Calculated properties

| Crystal | System | Method | N(E) within ~0.2 eV of EF [states/eV per atom] | Spin polarization near EF [%] | Largest atomic spin magnetic moment [Bohr magnetons] |
|---|---|---|---|---|---|
| (101̄1)-oriented corundum-type V₂O₃ surface | 7.9 Å thick film | TM | 0.323 | 37.81 | 2.018 |